A (101) slab of alpha-cristobalite SiO$_{2}$ (4.1 Å thick film) was studied in r2SCAN+D4, where its ionization potential equals 8.71 eV. In the lab, SiO2 (amorphous) shows an ionisation energy of 9.4 eV.
Tellurium substituting for arsenic in Li$_{4}$BaAs$_{2}$ (R$\bar{3}$m, no. 166) (1-in-14 replacement) was studied in r²SCAN, where its calculated widest gap near the Fermi level equals 1.073 eV and its calculated gap between filled and empty levels equals 0.000 eV.